First-principles data

amorphous In-Ga oxide (In:Ga = 1:2), 24 In atoms, defect-free, quenched sample 2 by r2SCAN meta-GGA (remark: not checked against measurements; a learned potential made the glass) → mean initial-state In 1s BE shift of the 14 atoms with 5 O nearest neighbors (vs. the overall In mean) 0.06 eV, mean initial-state In 1s BE shift of the 10 atoms with 6 O nearest neighbors (vs. the overall In mean) -0.08 eV